Calculated properties

BaSrAu4 (P6/mmm) was studied in PET-OMat-S (machine-learned potential), where its incompressibility equals 46 GPa.